[MACE-MPA-0 (machine-learned potential)] Cu1 Li2 P1 S4 (I-42m): E_f = -0.69 eV atom⁻¹
[SevenNet-l3i5 (machine-learned potential)] Mo3V2 (P4/mmm): E_f = -0.11 eV atom⁻¹
[DFT-LDA] In4 O12 Sc1 Y3 (Pm) (remark: doubtful: it includes the strain energy of another functional's geometry): E_f = -2.80 eV atom⁻¹
[HSE06 hybrid DFT] Cd1 Hg1 Mg1 S3 (C222): E_f = -0.83 eV atom⁻¹